Calculated properties

crystal & symmetry & system & functional & result \\
\hline
Cr$_{1.5}$Ta$_{0.5}$AlC & P6$_{3}$/mmc & random mixed crystal & r2SCAN & enthalpy of formation -0.19 eV per atom \\
chalcopyrite CuAlSe2 & I-42d & (110) surface, ending in CuAlSe2 over CuAlSe2 & r2SCAN & perpendicular relaxation of the outermost copper atoms away from the slab's central plane -0.58 Å; perpendicular relaxation of the outermost aluminum atoms away from the slab's central plane -0.67 Å \\
(100)-oriented monoclinic VLiRb$_{2}$Cl$_{6}$ surface & C2/m & top layer Rb, then Cl, from the bulk band edges & r2SCAN+U & E$_{vac}$ − E$_{VBM}$ 5.71 eV \\
CaScS2F & P4/nmm & (111) surface, ending in Ca over S, from the bulk band edges & r2SCAN & CBM depth below vacuum 4.84 eV \\